Computed values

[GGA-PBEsol] a single Ir adatom on Au(111) under 3% of biaxial tension (remark: the same calculation in r2SCAN+rVV10 missed its lab check on metal adatoms; the adatom is metastable, as it's lower once it enters or rearranges the surface; functionals disagree on its spin): adsorption energy relative to the free atom (negative = bound) = -4.641 eV
[LAK on r2SCAN geometries] amorphous gallium zinc oxide with an atomic Ga:Zn ratio of 1:5, O atom (bonded to 1 Ga and 2 Zn; 2.88 Å from the defect) at an O vacancy holding two H (charge +2; as one H on metal and a hydroxyl; the missing O was bonded to 1 Ga and 3 Zn; nearest metals Ga at 1.7 Å, Zn at 2.1 Å, Zn at 2.1 Å, Zn at 2.3 Å and Zn at 3.4 Å) (remark: such values missed their lab check; a learned potential made the glass): ¹⁷O quadrupole coupling C_Q (eQV_zz/h) = 3.45 MHz
[rev-vdW-DF2] Mo(110) with no preadsorbed species, band of the wag of CH2 bonded to C and three Mo (one mode per cell) at the reacting site before the step Et* → CH2=CH2* + H* (earlier: Et is adsorbed alone), lateral cell size 1.1 nm² (remark: such values missed their lab check in r2SCAN+rVV10): harmonic normal-mode frequency = 1161 1/cm
[r²SCAN] gallium mononitride, interstitial nickel, charge state 0: q_Bader(N) averaged over 2 atoms 1.9 Å from the defect center = -1.54 e, net Bader charge of one gallium atom located 2.1 Å from the centre of the defect = 1.35 e, net Bader charge of one nitrogen atom located 2.3 Å from the centre of the defect = -1.60 e, q_Bader(Ga) averaged over 2 atoms 2.3 Å from the defect center = 1.57 e, q_Bader(Ga) averaged over 2 atoms 2.5 Å from the defect center = 1.59 e, net Bader charge of one gallium atom located 2.8 Å from the centre of the defect = 1.60 e